DFT-r2SCAN run on L12 Cu3Ag (space group Pm-3m) finished: density = 9.58 g/cm³, energy above competing phases = 101 meV/atom, cohesive energy = 3.54 eV/atom, states at Fermi level = 0.29 per eV per atom
DFT-r2SCAN run on aluminum nitride (space group Pmn21) finished: density = 3.23 g/cm³, energy above competing phases = 19 meV/atom, cohesive energy = 5.80 eV/atom; vs experiment: AlN (2H, P63mc): density = 3.26 g/cm³; AlN (P63mc): cohesive energy = 267.8 kcal/mol
DFT-r2SCAN run on scandium oxyfluoride (space group P21/m) finished: density = 3.87 g/cm³, energy above competing phases = 30 meV/atom, cohesive energy = 6.63 eV/atom
r2SCAN+rVV10 run on Cs2WSe4 (space group Pnma) finished: density = 5.03 g/cm³, energy above competing phases = -96 meV/atom, cohesive energy = 4.01 eV/atom